Calculations on a Ti atom (in Cl3Ti; bonded to 3 Cl, and to 4 Si and 3 Co of the surface) of reacted TiCl4 (split into Cl3Ti (on Co and Si) and Cl (on Co and Si)) on (111)-oriented CoSi<sub>2</sub> with a bare surface ending in the atomic planes Si, Co, Si (adsorbed at a surface density of 0.91 × 10¹⁴ per cm²) with r²SCAN ΔSCF on r²SCAN+rVV10 geometries (remark: its lab check passed, but had no case like this; its calibration, in a metal, may not carry over; other products may be lower; less sure for a transition metal in a compound) yield a core-level Ti 2p3/2 binding energy (from the Fermi level, calibrated to one measured line) of 454.79 eV.

With r2SCAN, we obtain for barium substituting for hafnium in m-HfO<sub>2</sub> (μ<sub>tot</sub>(q = 0) = 0 μB, μ<sub>tot</sub>(q = -1) = 1 μB) (remark: one charge is never the lowest (negative U); from an extrapolated curve; such barriers missed their lab check, and real ones can be far lower) a classical capture barrier from the configuration-coordinate curves (electron capture at charge 0) of 0.00 eV and a Marcus capture barrier (electron capture at charge 0) of 0.10 eV.